| crystal | case | method | remark | lowest principal elastic dipole moment at charge 0 (positive sign: defect expands the lattice) [eV] | middle principal value of the elastic dipole tensor P$_{ij}$ at q = 0 (positive = expands the crystal) [eV] | largest eigenvalue of the defect force-dipole tensor at charge 0 (positive when the defect expands the lattice) [eV] |
|---|---|---|---|---|---|---|
| rock-salt magnesium monoxide | V$_{\mathrm{Mg}}$-Na$_{\mathrm{Mg}}$, in its lowest form at each charge | HSE06 | the supercell may bias an open shell's anisotropy; not checked against measurements | 5.8 | 8.8 | 9.2 |